DFT results

Cu4Co3 (R3m, No. 160) | GGA-PBEsol | mean atomic volume 10.9 Å³/atom